Calculated properties

r2SCAN+rVV10 run on β-Si3N4(0001) with 6.0 NH2 and 6.0 NH per nm², reaction N-SiH2I* + H → N-SiHI* + H2 (hydrogen abstraction by a radical; following N-H* + SiH2I2 → N-SiH2I* + HI; the grafted Si is bonded to one NH of the surface), 1.50 nm² cell finished: post-step minus pre-step surface dipole moment per cell (outward positive, any released gas excluded) = -0.07 e Å
r2SCAN+rVV10 run on low-quartz SiO2 (0001) surface capped with F at 9.7 atoms per nm², etch step (*O)SiF3 + HCl(g) → *OH + SiClF3(g) (HCl breaking the last Si-O back bond; once the site has reacted with 1 HF), simulation box with 1.44 nm² in-plane area finished: change Δp in the outward component of the cell's electric dipole moment from the starting surface to the activated complex = -0.14 e Å, post-reaction outward dipole of the simulation cell minus that of the pre-reaction surface (any gas-phase product excluded) = 0.01 e Å
r2SCAN+rVV10 run on Si(100)(2×1) with two H atoms per dimer (one on each Si), etch step (*Si)2(*SiH)SiF + HF(g) → (*Si)2SiF2 + *SiH2 (HF breaking the Si-Si dimer bond; doped with P; P in place of a subsurface Si, two bonds from the site), simulation box with 1.18 nm² in-plane area (remark: a state is metallic, and so sensitive to the k-mesh) finished: change Δp in the outward component of the cell's electric dipole moment from the starting surface to the activated complex = 0.08 e Å, Hirshfeld charge on the reacting F atom at the transition state = -0.09 e, Hirshfeld charge on the reacting H atom at the transition state = 0.10 e
r2SCAN+rVV10 run on Si0.5Ge0.5(100), with OH on each dimer's Si and H on its Ge, on alternate sides of the row, etch step (*Ge)2(*GeH)Si(OH) + HF(g) + H2O(g) → (*Ge)2(*GeH)SiF + H2O(g) + H2O(g) (HF replacing OH, with H2O as the proton's relay), at the Si that starts bonded to O at 1.66, Ge at 2.39, Ge at 2.39 and Ge at 2.46 Å, whose 1.66 Å bond breaks, 1.22 nm² cell (remark: one random arrangement of the alloy; the saddle covers only part of the step) finished: change Δp in the outward component of the cell's electric dipole moment from the starting surface to the activated complex = 0.26 e Å, Hirshfeld charge on the reacting Si atom at the transition state = 0.21 e, Hirshfeld charge on the reacting F atom at the transition state = -0.20 e